{"compound": "Mo2RuCu", "space_group": "P4mm, tetragonal", "system": "(110) facet, 4.5 Å thick", "method": "LDA", "calculated band gap Eg [eV]": 0.00}